We ran transition-state theory on optB88-vdW//r2SCAN+rVV10 on the reaction O-[C5H15N2Si]* + HfCl4 → O-HfCl3* + [C5H15N2Si]Cl at a full inhibitor layer of tris(dimethylamino)(methyl)silane (bound by SiMe(NMe2)3 + H* → SiC5H15N2* + C2H7N; 1.4 per nm²), less one molecule per cell, on a-SiO2 with an OH site density of 4.1 sites/nm² (1.45 nm² cell, gas at 10 Pa) (remark: not checked against measurements; one patch of a glass that a learned potential made; the slab has a lower form; with estimated vibrations) and found that its log10 of the net turnover frequency in s⁻¹ at 150 °C, neglecting competing reactions is -9.2, its log10 of the net turnover frequency in s⁻¹ at 250 °C, neglecting competing reactions is -5.2 and its log10 of the net turnover frequency in s⁻¹ at 350 °C, neglecting competing reactions is -4.2.
We ran transition-state theory on r2SCAN+rVV10 on the reaction Mo(CO)6 → Mo(CO)5* + CO at a full inhibitor layer of iodoethane (bound by EtI + H* → C2H5* + HI; 4.5 per nm²) on a-Al2O3 with an OH site density of 7.2 sites/nm² (1.11 nm² cell, gas at 10 Pa) (remark: not checked against measurements; no saddle was found; one patch of a glass that a learned potential made; the products lie above the transition state; the slab has a lower form; with estimated vibrations) and found that its log10 of the net turnover frequency in s⁻¹ at 150 °C, neglecting competing reactions is -18.3, its log10 of the net turnover frequency in s⁻¹ at 250 °C, neglecting competing reactions is -14.8 and its log10 of the net turnover frequency in s⁻¹ at 350 °C, neglecting competing reactions is -12.4.
When the reaction Ru(PhEt)(Et-chd) → Ru(PhEt)* + Et-chd* (Ru(PhEt)(Et-chd) = (1-ethyl-1,4-cyclohexadiene)(ethylbenzene)ruthenium) at a full inhibitor layer of ethanol (bound by EtOH → C2H5O* + ½ H2; 5.7 per nm²), less one molecule per cell, on bare Ru(0001) surface (1.57 nm² cell, gas at 10 Pa) is calculated with transition-state theory on optB88-vdW//r2SCAN+rVV10 (remark: not checked against measurements; a by-product's leaving isn't counted; from a constrained structure, not a true saddle; the inhibitors move aside, over an unknown barrier; the product can fall back, so it assumes a further step that takes 1 s; the top may be a constrained point on the way into the layer; with estimated vibrations), the log10 of the net turnover frequency in s⁻¹ at 150 °C, neglecting competing reactions is -20.5, the log10 of the net turnover frequency in s⁻¹ at 250 °C, neglecting competing reactions is -19.4 and the log10 of the net turnover frequency in s⁻¹ at 350 °C, neglecting competing reactions is -18.6.
When the reaction [C4H7O2]* + MoCl5 → Cl* + [C4H7O2]MoCl4 at a full inhibitor layer of butanoic acid (bound by nPrCOOH + NH2* → C4H7O2* + NH3; 4.3 per nm²) on amorphous Si3N4 with 4.3 NH2 and 4.3 NH per 100 Å² of surface (1.16 nm² cell, gas at 10 Pa) is calculated with transition-state theory on HSE06-D3(BJ)//r2SCAN+rVV10 (remark: not checked against measurements; a structure isn't fully relaxed; from a constrained structure, not a true saddle; its edge-sharing tetrahedra may be unusually reactive; its electronic state is in doubt; one patch of a glass that a learned potential made; other bonds change too; the final products' energy is unknown; the slab has a lower form; with estimated vibrations), the log10 of the net turnover frequency in s⁻¹ at 250 °C, neglecting competing reactions is -38.3, the log10 of the net turnover frequency in s⁻¹ at 400 °C, neglecting competing reactions is -30.2 and the log10 of the net turnover frequency in s⁻¹ at 550 °C, neglecting competing reactions is -25.1.
We ran transition-state theory on ωB97M-V//r2SCAN+rVV10 on the reaction Si-H* + Si3H8 → Si-SiH3* + SiH3(SiH3) on Si(100)-(2×1):H with one H per dimer atom (1.18 nm² cell, gas at 10 Pa) (remark: r2SCAN+rVV10 missed its lab check on sticking probabilities) and found that its log10 of the net turnover frequency in s⁻¹ at 150 °C, neglecting competing reactions is -24.8, its log10 of the net turnover frequency in s⁻¹ at 250 °C, neglecting competing reactions is -20.1, its log10 of the net turnover frequency in s⁻¹ at 350 °C, neglecting competing reactions is -16.9 and its log10 of the net turnover frequency in s⁻¹ at 450 °C, neglecting competing reactions is -14.5.
When the reaction O-H* + Ru(EtCp)2 → O-Ru(EtCp)* + EtCpH (Ru(EtCp)2 = bis(ethylcyclopentadienyl)ruthenium) at a full inhibitor layer of acetylacetone (enol) (bound by Hacac + OH* → C5H7O2* + H2O; 2.8 per nm²), less one molecule per cell, on wz-CoO(0001) with 5.7 bridging OH nm⁻², as a model of the native oxide on cobalt (1.40 nm² cell, gas at 10 Pa) is calculated with transition-state theory on r2SCAN+rVV10 (remark: not checked against measurements; an unconfirmed saddle; other bonds change too; with estimated vibrations), the log10 of the net turnover frequency in s⁻¹ at 150 °C, neglecting competing reactions is -26.1, the log10 of the net turnover frequency in s⁻¹ at 250 °C, neglecting competing reactions is -21.3 and the log10 of the net turnover frequency in s⁻¹ at 350 °C, neglecting competing reactions is -18.0.
When the reaction [C6H6N]* + HfCp2Me2 → Me* + [C6H6N]Hf(C5H5)2Me (HfCp2Me2 = bis(cyclopentadienyl)dimethylhafnium) at a full inhibitor layer of aniline (bound by aniline + OH* → C6H6N* + H2O; 4.2 per nm²) on a-HfO2 with an OH site density of 6.7 sites/nm² (1.19 nm² cell, gas at 10 Pa) is calculated with transition-state theory on optB88-vdW//r2SCAN+rVV10 (remark: not checked against measurements; one patch of a glass that a learned potential made; with estimated vibrations), the log10 of the net turnover frequency in s⁻¹ at 150 °C, neglecting competing reactions is -21.3, the log10 of the net turnover frequency in s⁻¹ at 250 °C, neglecting competing reactions is -17.7 and the log10 of the net turnover frequency in s⁻¹ at 350 °C, neglecting competing reactions is -15.3.
We ran transition-state theory on rev-vdW-DF2//r2SCAN+rVV10 on the reaction [C2H5S]* + Ru(tmm)(CO)3 → [C2H5S]Ru(tmm)(CO)2* + CO (Ru(tmm)(CO)3 = tricarbonyl(trimethylenemethane)ruthenium) at a full inhibitor layer of ethanethiol (bound by EtSH → C2H5S* + ½ H2; 5.0 per nm²), less one molecule per cell, on bare TiN(100) (1.78 nm² cell, gas at 10 Pa) (remark: not checked against measurements; an unconfirmed saddle; the separated products may be too high; with estimated vibrations) and found that its log10 of the net turnover frequency in s⁻¹ at 150 °C, neglecting competing reactions is -11.2, its log10 of the net turnover frequency in s⁻¹ at 250 °C, neglecting competing reactions is -9.5 and its log10 of the net turnover frequency in s⁻¹ at 350 °C, neglecting competing reactions is -8.3.
When the reaction MoO2Br2 → MoO2Br* + Br* on bare Cu(111) surface (0.88 nm² cell, gas at 10 Pa) is calculated with transition-state theory on rev-vdW-DF2//r2SCAN+rVV10 (remark: this method missed its lab check on sticking probabilities; a structure isn't fully relaxed; an unconfirmed saddle; the product can fall back, so it assumes a further step that takes 1 s; with estimated vibrations), the log10 of the net turnover frequency in s⁻¹ at 150 °C, neglecting competing reactions is 3.8, the log10 of the net turnover frequency in s⁻¹ at 250 °C, neglecting competing reactions is 0.8, the log10 of the net turnover frequency in s⁻¹ at 350 °C, neglecting competing reactions is -1.4 and the log10 of the net turnover frequency in s⁻¹ at 450 °C, neglecting competing reactions is -2.9.
We ran transition-state theory on r2SCAN+rVV10 on the reaction Mo(NtBu)2(NMe2)2 → Mo(NtBu)2(NMe2)* + NMe2* (Mo(NtBu)2(NMe2)2 = bis(tert-butylimido)bis(dimethylamido)molybdenum) at a full inhibitor layer of acetylacetone (enol) (bound by Hacac → C5H7O2* + ½ H2; 2.7 per nm²) on bare W(110) surface (1.48 nm² cell, gas at 10 Pa) (remark: not checked against measurements; from a constrained structure, not a true saddle; the final products' energy is unknown; with estimated vibrations) and found that its log10 of the net turnover frequency in s⁻¹ at 150 °C, neglecting competing reactions is -46.1, its log10 of the net turnover frequency in s⁻¹ at 250 °C, neglecting competing reactions is -38.6 and its log10 of the net turnover frequency in s⁻¹ at 350 °C, neglecting competing reactions is -33.4.
When the reaction aniline → NHPh* + H* (by N-H scission) on bare Ta(110) surface (1.23 nm² cell, gas at 10 Pa) is calculated with transition-state theory on optB88-vdW//r2SCAN+rVV10 (remark: r2SCAN+rVV10 missed its lab check on sticking probabilities; with estimated vibrations), the log10 of the net turnover frequency in s⁻¹ at 150 °C, neglecting competing reactions is 4.4, the log10 of the net turnover frequency in s⁻¹ at 250 °C, neglecting competing reactions is 4.4, the log10 of the net turnover frequency in s⁻¹ at 350 °C, neglecting competing reactions is 4.3 and the log10 of the net turnover frequency in s⁻¹ at 450 °C, neglecting competing reactions is 4.3.
When the reaction HfCl4 → HfCl4* (between the inhibitors) at a full inhibitor layer of 3-hexyne (bound by hexyne → C6H9* + ½ H2; 3.3 per nm²), less one molecule per cell, on bare Mo(110) surface (1.54 nm² cell, gas at 10 Pa) is calculated with transition-state theory on rev-vdW-DF2//r2SCAN+rVV10 (remark: not checked against measurements; from a constrained structure, not a true saddle; the top may be a constrained point on the way into the layer; with estimated vibrations), the log10 of the net turnover frequency in s⁻¹ at 150 °C, neglecting competing reactions is 0.2, the log10 of the net turnover frequency in s⁻¹ at 250 °C, neglecting competing reactions is 0.2 and the log10 of the net turnover frequency in s⁻¹ at 350 °C, neglecting competing reactions is -0.5.
When the reaction O-H* + HfCp(OMe)3 → O-Hf(C5H5)(OMe)2* + MeOH (HfCp(OMe)3 = (cyclopentadienyl)trimethoxohafnium) on model native oxide of Mo: a-MoO3, 4.1 OH nm⁻² (1.46 nm² cell, gas at 10 Pa) is calculated with transition-state theory on optB88-vdW//r2SCAN+rVV10 (remark: r2SCAN+rVV10 missed its lab check on sticking probabilities; an upper limit; from a constrained structure, not a true saddle; includes a rearrangement of the surface; one patch of a glass that a learned potential made; with estimated vibrations), the log10 of the net turnover frequency in s⁻¹ at 150 °C, neglecting competing reactions is 3.5, the log10 of the net turnover frequency in s⁻¹ at 250 °C, neglecting competing reactions is 4.1, the log10 of the net turnover frequency in s⁻¹ at 350 °C, neglecting competing reactions is 3.9 and the log10 of the net turnover frequency in s⁻¹ at 450 °C, neglecting competing reactions is 3.2.
We ran transition-state theory on optB88-vdW//r2SCAN+rVV10 on the reaction [C5H13O2Si]* + Ru(tmm)(CO)3 → [C5H13O2Si]Ru(tmm)(CO)2* + CO (Ru(tmm)(CO)3 = tricarbonyl(trimethylenemethane)ruthenium) at a full inhibitor layer of trimethoxy(propyl)silane (bound by Si(nPr)(OMe)3 + H* → SiC5H13O2* + CH4O; 2.0 per nm²) on a-TiO2 with an OH site density of 4.1 sites/nm² (1.46 nm² cell, gas at 10 Pa) (remark: not checked against measurements; an unconfirmed saddle; one patch of a glass that a learned potential made; with estimated vibrations) and found that its log10 of the net turnover frequency in s⁻¹ at 150 °C, neglecting competing reactions is -10.3, its log10 of the net turnover frequency in s⁻¹ at 250 °C, neglecting competing reactions is -8.5 and its log10 of the net turnover frequency in s⁻¹ at 350 °C, neglecting competing reactions is -7.3.
When the reaction O-H* + Si(nPr)(OMe)3 → O-Si(nPr)(OMe)2* + MeOH (Si(nPr)(OMe)3 = trimethoxy(propyl)silane) on amorphous WO3 with 4.1 OH/nm² (model of the native oxide on W) (1.46 nm² cell, gas at 10 Pa) is calculated with transition-state theory on ωB97M-V//r2SCAN+rVV10 (remark: r2SCAN+rVV10 missed its lab check on sticking probabilities; a higher saddle may lie on the way; an upper limit; no saddle was found; one patch of a glass that a learned potential made), the log10 of the net turnover frequency in s⁻¹ at 150 °C, neglecting competing reactions is 4.3, the log10 of the net turnover frequency in s⁻¹ at 250 °C, neglecting competing reactions is 4.3, the log10 of the net turnover frequency in s⁻¹ at 350 °C, neglecting competing reactions is 4.2 and the log10 of the net turnover frequency in s⁻¹ at 450 °C, neglecting competing reactions is 4.2.
When the reaction Hf(NMe2)4 → Hf(NMe2)3* + NMe2* (Hf(NMe2)4 = tetrakis(dimethylamido)hafnium) at a full inhibitor layer of aniline (bound by aniline → aniline*; 1.8 per nm²) on bare Pt(111) surface (1.67 nm² cell, gas at 10 Pa) is calculated with transition-state theory on r2SCAN+rVV10 (remark: not checked against measurements; an unconfirmed saddle; other bonds change too; the inhibitors move aside, over an unknown barrier; the product can fall back, so it assumes a further step that takes 1 s; with estimated vibrations), the log10 of the net turnover frequency in s⁻¹ at 150 °C, neglecting competing reactions is -10.9, the log10 of the net turnover frequency in s⁻¹ at 250 °C, neglecting competing reactions is -12.1 and the log10 of the net turnover frequency in s⁻¹ at 350 °C, neglecting competing reactions is -13.1.